[ωB97X-D3(BJ)] transition state for the gas-phase ligand-exchange reaction IrCl3 + Zn(C2H5)2 → Ir(C2H5)Cl2 + Zn(C2H5)Cl, along the triplet reaction coordinate: r_Zn–Cl (forming bond) = 3.70 Å, Mayer bond order of the forming Zn-Cl bond = 0.07
[ωB97X-D3(BJ)] gaseous ZnCl(NEtMe)⁻, doublet, anion of: chloro(ethylmethylamido)zinc: d(Zn–Cl) = 2.304 Å, d(Zn–N) = 1.918 Å, Cl–Zn–N angle = 113 degrees
[ωB97X-D3(BJ)] saddle point for the gas-phase ZnCl2 + SiH2Cl2 → Zn(SiHCl2)Cl + HCl silylation reaction, reaction path with spin multiplicity 1: interatomic distance R(Zn-Cl) of the cleaving bond = 2.36 Å, breaking-bond Zn-Cl MBO = 0.59, interatomic distance R(H-Si) of the cleaving bond = 1.91 Å, breaking-bond H-Si MBO = 0.27, r_Zn–Si (forming bond) = 2.55 Å, Mayer bond order of the forming Zn-Si bond = 0.57
[ωB97X-D3(BJ)] gaseous ZnCl2(PMe3)⁻, doublet, anion of: dichloro(trimethylphosphine)zinc: distance between the central Zn atom and a coordinating Cl atom = 2.357 Å, d(Zn–P) = 2.487 Å, Cl–Zn–Cl interatomic angle = 114 degrees, smallest ∠(Cl–Zn–P) = 88 degrees, maximum Cl–Zn–P valence angle = 89 degrees
[ωB97X-D3(BJ)] gaseous ZnClI⁻, doublet, anion of: chloroiodozinc: d(Zn–Cl) = 2.271 Å, d(Zn–I) = 2.621 Å, Cl–Zn–I angle = 117 degrees
[ωB97X-D3(BJ)] post-reactive complex for ZnCl2 + Al(C2H5)3 → Zn(C2H5)Cl + Al(C2H5)2Cl (ligand exchange, gas phase), spin-zero state: distance between the Zn and Cl atoms whose bond is broken in the reaction = 2.35 Å, MBO(Zn–Cl) for the bond broken during the reaction = 0.53, distance between the Al and C atoms whose bond is broken in the reaction = 4.96 Å, MBO(Al–C) for the bond broken during the reaction = 0.00, r(Zn–C) for the bond made in the reaction = 1.95 Å, Mayer bond order of the new Zn–C bond made by the reaction = 1.06
[PBE0-D3(BJ)] gaseous [ZnCl(OtBu)]2: central-atom-to-ligand Zn-Cl distance = 2.105 Å, shortest center-to-ligand Zn-O distance = 1.911 Å, longest Zn-O bond length, centre to ligand = 1.925 Å, q(Zn) of the central atom, IAO = 1.43 e, central-atom Zn charge from Bader charge analysis = 1.24 e, intramolecular distance between the two central atoms = 2.878 Å
[ωB97X-D3(BJ)] gaseous ZnCl(dmae), name: chloro(2-dimethylaminoethoxo)zinc: d(Zn–Cl) = 2.129 Å, d(Zn–O) = 1.835 Å, d(Zn–N) = 2.138 Å, Cl–Zn–N angle = 114 degrees, Cl–Zn–O angle = 157 degrees, N–Zn–O angle = 89 degrees
[ωB97X-D3(BJ)] gaseous ZnCl(NC4H8)⁺, doublet, cation of: chloro(pyrrolidino)zinc: d(Zn–Cl) = 2.048 Å, d(Zn–N) = 1.905 Å, Cl–Zn–N angle = 180 degrees
[ωB97X-D3(BJ)] reactant-side complex (gas-phase protolysis, ZnCl2 + CH3OH → Zn(CH3O)Cl + HCl), spin-zero state: distance between the Zn and Cl atoms whose bond is broken in the reaction = 2.13 Å, MBO(Zn–Cl) for the bond broken during the reaction = 1.01, distance between the H and O atoms whose bond is broken in the reaction = 0.97 Å, MBO(H–O) for the bond broken during the reaction = 0.95, r(Zn–O) for the bond made in the reaction = 2.09 Å, Mayer bond order of the new Zn–O bond made by the reaction = 0.27
[ωB97X-D3(BJ)] the product complex of the gas-phase ligand exchange Al(CH3)2Cl + Zn(C2H5)2 → Al(C2H5)(CH3)2 + Zn(C2H5)Cl, singlet: r(Zn–Cl) for the bond made in the reaction = 2.39 Å, Mayer bond order of the new Zn–Cl bond made by the reaction = 0.49
[ωB97X-D3(BJ)] the product complex of the gas-phase ligand exchange ZnCl2 + Zn(C2H5)2 → Zn(C2H5)Cl + Zn(C2H5)Cl, singlet: r(Zn–Cl) for the bond made in the reaction = 2.30 Å, Mayer bond order of the new Zn–Cl bond made by the reaction = 0.57